Computed values

Calculations on an O atom (bonded to 3 In; to 3 In and 1 Ga without the defect; 2.81 Å from the defect) at an O vacancy (charge +2; the missing O was bonded to 2 In and 2 Ga; nearest metals Ga at 2.2 Å, In at 2.3 Å, In at 2.5 Å, Ga at 2.8 Å and Zn at 3.3 Å) in a-InGaZnO (In:Ga:Zn = 4:1:1) with HSE06 on r2SCAN geometries (remark: such values missed their lab check; a learned potential made the glass; includes a lasting rearrangement of the glass) yield a quadrupole coupling C_Q of ¹⁷O of 6.19 MHz. With transition-state theory on ωB97M-V//r2SCAN+rVV10, we obtain for the reaction O-H* + Ru(PhEt)(Et-chd) → O-Ru(PhEt)(Et-chd·H)* (Ru(PhEt)(Et-chd) = (1-ethyl-1,4-cyclohexadiene)(ethylbenzene)ruthenium) on a-Al2O3 with a surface OH coverage of 7.2 per nm² (surface cell area 1.11 nm², p = 10 Pa) (remark: r2SCAN+rVV10 missed its lab check on sticking probabilities; a lower path may exist; crowded by its periodic images; one patch of a glass that a learned potential made; the slab has a lower form) a Arrhenius activation energy of the reaction from the adsorbed state (250 °C) of 1.53 eV, a log10 of the rate constant of the reaction from the adsorbed state in s⁻¹ (250 °C) of -2.5, a log10 of the reverse rate constant in s⁻¹ (250 °C) of 8.2 and a log10 of the forward rate per site in s⁻¹, ignoring the reverse reaction (250 °C) of -5.2. Calculations on the gas-phase reaction Ru(Me-amd)3 + H2O → Ru(OH)(Me-amd)2 + HMe-amd (Me-amd: N,N'-dimethylacetamidinato) with ωB97M-V//PBE0-D3(BJ) (remark: not checked against measurements; the saddle lies below the separated products; the barrier from the reactants' complex may be much higher) yield an activation enthalpy at 298 K (one step, from separated reactants) of 19.2 kJ/mol, a Gibbs energy of activation at 298 K and 1 bar (one step, from separated reactants) of 67 kJ/mol, a Gibbs energy of activation at 500 K and 1 bar (one step, from separated reactants) of 99 kJ/mol and a Gibbs energy of activation at 700 K and 1 bar (one step, from separated reactants) of 130 kJ/mol. Calculations on an arsenic-for-silicon substitution adjacent to the oxygen interstitial in 4H-silicon carbide (P6_3mc) (4H polytype, charge 0, spin 1/2, on the quasi-cubic site of Si, about C1 symmetry, nucleus: As with 4 C at 1.89 to 1.92 Å, part of the defect, 3.66 Å from the atom with the most spin) with HSE06 hybrid DFT (remark: this charge is never the stable one; probably depends on the cell's size) yield a quadrupole coupling eQVzz/h of ⁷⁵As of -27.6 MHz, a field-gradient asymmetry η of 0.56, a net spin on the atom (in its Voronoi cell) of 0.007 electrons, a net s spin on the atom (in its PAW sphere) of 0.004 electrons, a net p spin on the atom (in its PAW sphere) of 0.001 electrons and a net d spin on the atom (in its PAW sphere) of 0.001 electrons. With rev-vdW-DF2, we obtain for the reaction 2 Ir(CH2CHCH2)(CO)3(g) + 9 Al(CH3)3(g) → Ir2Al9(s) + 33/2 C2H2(g) + 6 CO(g) + 29 H2(g) (remark: this method missed its lab check, putting depositions too far uphill) an electronic reaction energy of 47.61 eV, a reaction free energy with each gas at 1 bar (200 °C) of 18.80 eV, a reaction free energy with each gas at 1 bar (300 °C) of 14.06 eV and a reaction free energy with each gas at 1 bar (400 °C) of 9.26 eV. With r2SCAN+rVV10, we obtain for the etch step *RuOCl + *Cl → RuOCl2(g) (the Ru is an adatom, and takes Cl from the terrace) on Ru(0001) + 1.0 Cl nm⁻² (terrace) (surface unit cell of 1.01 nm²) (remark: not checked against measurements; a higher saddle may lie on the way; the open-shell product is less sure) an overall barrier (largest rise from any state to a later one, desorption included) of 6.06 eV. With LAK on r2SCAN geometries, we obtain for an O atom (bonded to 4 Zn at 1.91 to 2.07 Å) in amorphous InGaZnO4 (defect-free, melt-quenched sample 6) (remark: such values missed their lab check; a learned potential made the glass) a quadrupole coupling C_Q of ¹⁷O of 2.68 MHz. Calculations on the reaction CH3C(O)CHCHCHC* → CH2C(O)CHCHCHC* + H* on Rh(211) with harmonic transition-state theory on optB88-vdW//rev-vdW-DF2 (remark: the same calculation in rev-vdW-DF2 missed its lab check on barriers) yield a log10 of the forward rate constant in s⁻¹ (200 °C) of 5.2, a log10 of the forward rate constant in s⁻¹ (300 °C) of 6.6, a log10 of the forward rate constant in s⁻¹ (400 °C) of 7.5 and a log10 of the backward rate constant in s⁻¹ (300 °C, per site at unit coverages) of 7.1. Calculations on the oxidative addition reaction PtCl2(CO) + SiH2Cl2 → PtH(SiHCl2)Cl2(CO) in the gas phase with ωB97X-D3(BJ) (remark: a species has a lower, rearranged form) yield a Si-H distance (broken bond, in the product) of 2.00 Å, a Si-H Mayer bond order (broken bond, in the product) of 0.25, a Pt-Si distance (new bond in the product) of 2.33 Å, a Pt-Si Mayer bond order (new bond in the product) of 0.73, a Pt-H distance (new bond in the product) of 1.58 Å and a Pt-H Mayer bond order (new bond in the product) of 0.64. Calculations on the reaction cyclo[CH(CH2CH3)CH2CH2CH2CH2]* → cyclo[C(CH2CH3)CH2CH2CH2CH2]* + H* on Al/Co-terminated CoAl(110) with optB88-vdW//rev-vdW-DF2 (remark: not checked against measurements) yield a reaction energy (each species adsorbed separately) of 0.48 eV. With ωB97M-V//ωB97X-D3(BJ), we obtain for the gas-phase ion-pair formation e⁻ + BuPO3H2 → CH3CH2CH2CH2P(O)OH⁺ + OH⁻ + e⁻ (parent molecule: butylphosphonic acid) (remark: not checked against measurements) a thermochemical threshold energy at 0 K of 10.43 eV. Calculations on vacancy-mediated migration of silver in cobalt disilicide (Fm-3m) (substitutional on the Si site, paired with V_Si) with RPBE on r2SCAN geometries (remark: not checked against measurements; a structure wasn't relaxed in its final electronic state; an upper bound; activation energies built on it missed their lab check) yield a migration barrier (in all three dimensions) of 1.49 eV and a top of the highest hop in which the guest moves (above the lowest guest-vacancy pair) of 1.10 eV. With r2SCAN+rVV10, we obtain for the etch step *Al + *OH + HBr(g) → *Al-Br + H2O(g) (HBr turning OH into H2O) on AlN(10-10) with all top-layer Al and N atoms singly terminated by OH and H, respectively (0.93 nm² supercell) (remark: the saddle covers only a later part of the step; the surface is metastable, as it has a lower form; charges from the smooth valence density) a Bader charge of the reacting Al atom at the transition state of 2.40 e, a Bader charge of the reacting O atom at the transition state of -1.39 e, a Bader charge of the reacting Br atom at the transition state of -0.77 e and a Bader charge of the reacting H atom at the transition state of 0.65 e. With r2SCAN meta-GGA, we obtain for O diffusion along the Σ3(112)[1-10] symmetric tilt GB in bcc Mo (remark: this method missed its lab check) an activation energy including any defect formation (along [1-10]) of 1.03 eV and an activation energy including any defect formation (along [11-1]) of 1.34 eV. Calculations on gaseous Al(NH2)3⁺ (doublet, cation of: triamidoaluminium) with ωB97X-D3(BJ) yield a shortest Al-N distance (center to ligand) of 1.738 Å, a longest Al-N distance (center to ligand) of 1.940 Å, a smallest N-Al-N angle of 109 degrees and a largest N-Al-N angle of 142 degrees. Calculations on the Re + Hg system (two neutral atoms in free space) (lowest-energy state found, separate α and β spatial orbitals) with scalar-relativistic MP2 (remark: less sure, as one determinant describes the pair poorly; unlike r2SCAN's) yield a net number of unpaired spins (1.8 Å apart) of 5. Calculations on the Li + Ar system (two neutral atoms in free space) (head-on impact, CM-frame energies, lowest electronic state obtained) with scalar-relativistic Hartree-Fock (remark: not checked against measurements) yield a distance of closest approach (at 1000 eV) of 0.2382 Å and a distance of closest approach (at 3000 eV) of 0.1244 Å. With optB86b-vdW on r2SCAN geometries, we obtain for the gold interstitial in titanium nitride (Fm-3m) (remark: not checked against measurements; it pushes an atom of N off its site) a solution energy (against bulk Au) of 11.94 eV. Calculations on a substitutional oxygen atom in diamond-cubic germanium (at the measured lattice, charge -2, atom: Ge with 4 Ge at 2.48 to 3.19 Å and 1 O at 3.01 Å, 2.0 Å from the defect) with r2SCAN ΔSCF (remark: such values missed their lab check; one k-point can split like atoms by about 0.3 eV; it made Ge-O's shifts about four times too small) yield a core-level Ge 2p binding-energy shift (relative to the perfect crystal) of -1.18 eV. With r2SCAN meta-GGA, we obtain for an O atom (bonded to 2 Ga and 2 Zn; 2.60 Å from the defect) at an O vacancy (charge 0; the missing O was bonded to 3 Ga; nearest metals Ga at 1.5 Å, Ga at 1.7 Å, Ga at 2.3 Å, Ga at 3.1 Å and Zn at 3.1 Å) in a-InGaZnO (In:Ga:Zn = 1:4:1) (remark: such values missed their lab check; a learned potential made the glass) a quadrupole coupling C_Q of ¹⁷O of 3.15 MHz and a field-gradient asymmetry η of 0.25. Calculations on the hcp Ru(0001) / about 10 Å of melt-quenched TaN / fcc Cu(111) junction (the lowest in energy of 3 small samples, listed from the bottom up, matched at 12:13 surface cells, strained by up to 1.4%, each crystal's close-packed rows turned from the last one's by 16°) with r2SCAN meta-GGA (remark: a learned potential made the glass) yield a net Bader charge per area of the lower Ru of -4.3 e/nm², a net Bader charge per area of the TaN of 5.9 e/nm² and a net Bader charge per area of the upper Cu of -1.7 e/nm². With r2SCAN on r2SCAN+rVV10 geometries, we obtain for one CH4 molecule in carbon-doped oxide (SiCOH) with two CH3 for every three Si (amorphous Si27C18O45H54 model) (lowest-energy interstitial site of one cell, centre 2.58 Å from the nearest pristine host atom, shortest nonbonded contact H···H 2.34 Å) (remark: not checked against measurements; the glass is a bond-switching model) a solution energy (from the free gas, negative if bound) of 0.01 eV. Calculations on a lithium-for-aluminum substitution in θ-copper dialuminide (I4/mcm) with DFT (PBEsol) (remark: not checked against measurements) yield a relaxation volume of -0.7 Å³, a slope of the formation energy with tensile biaxial strain in the (001) plane of -18 meV/% and a slope of the formation energy with tensile strain under uniaxial stress along [100] of -6 meV/%. With transition-state theory on r2SCAN+rVV10, we obtain for the reaction NH3(g) → NH2* + H* (dissociative adsorption; NH2 goes to the Si adatom and H to the Si rest atom) at an adatom and the nearest rest atom (bare Si and bare Si) on clean Si(111)-2×2 with adatoms (1.54 nm² surface cell) (remark: this method missed its lab check on barriers; a spin crossing wasn't calculated) a log10 of the rate of crossing the barrier in s⁻¹ (from the gas at 1 Torr, per free site, 400 °C) of 4.6, a log10 of the rate of crossing the barrier in s⁻¹ (from the gas at 1 Torr, per free site, 600 °C) of 4.0, a log10 of the rate of crossing the barrier in s⁻¹ (from the gas at 1 Torr, per free site, 800 °C) of 3.7 and a log10 of the rate of crossing the barrier in s⁻¹ (from the gas at 1 Torr, per free site, 1000 °C) of 3.5.